Within PBEsol, ScAl5N6 (P31m) is found to have a shear modulus (Hill average) of 96.26 GPa, a Young's modulus (Hill average) of 247.1 GPa, an elastic constant C11 of 333.5 GPa, an elastic constant C12 of 145.9 GPa and an elastic constant C13 of 122.1 GPa. Ta4TiC2N3 (P3m1) was studied in r²SCAN, where its energy of formation equals -1.0 eV/atom.